Computed values

HSE run on Nb4Te5S3 (Cm) finished: density of states within about 0.4 eV of the Fermi level = 0.498 states/eV per atom
SCAN run on HfTi2N3 (C2/m, #12), +1% isotropic strain within the (010) plane finished: density of states within about 0.4 eV of the Fermi level = 0.387 states/eV per atom
optB88-vdW run on BaCa3Rh6Cu2 (R3m, #160), -1.2% uniaxial deformation along [0001] finished: density of states within about 0.4 eV of the Fermi level = 0.939 states/eV per atom
HSE12s run on ZrNbSe3Te (Pm, #6), +3% isotropic strain within the (001) plane finished: density of states within about 0.4 eV of the Fermi level = 0.479 states/eV per atom
GGA-PBEsol run on Hf6ZnAl5 (Cmmm, #65) finished: density of states within about 0.4 eV of the Fermi level = 0.738 states/eV per atom
HSE run on La4FeCuCo2Ge8 (Cm, #8) finished: density of states within about 0.4 eV of the Fermi level = 0.304 states/eV per atom
HSE12s run on La4AgZn2Al (C2, #5) finished: density of states within about 0.4 eV of the Fermi level = 0.771 states/eV per atom
LDA (VWN) run on Mo3InC2 (P63/mmc, #194) finished: density of states within about 0.4 eV of the Fermi level = 0.689 states/eV per atom